First-principles data

compound & space group & theory & compression modulus [GPa] \\
\hline
As4Ga4HgS & R3m, rhombohedral & r²SCAN & 69 \\
Li3O8Ti4 & R-3m, rhombohedral & r²SCAN & 129 \\
antiperovskite Er3InN & - & r²SCAN & 100 \\
PSc3 & Pnma, orthorhombic & r2SCAN+rVV10 & 80 \\
GaNiPr3 & Pmc21, orthorhombic & r²SCAN & 54 \\
Cd3MgTe4 & Amm2, orthorhombic & r2SCAN+rVV10 & 42 \\
AgSnTe2 & P4/mmm & r²SCAN & 53 \\
AsAu3Sr2 & Fmmm, orthorhombic & GGA-PBEsol & 62 \\
As2O6S & P21212, orthorhombic & r2SCAN+rVV10 & 29 \\
Ga2NiSc & Cmcm, orthorhombic & r²SCAN & 119 \\
Co24Pt5 & I-43m & r²SCAN & 223 \\
Al2GaMn & P42/mnm, tetragonal & r²SCAN & 93 \\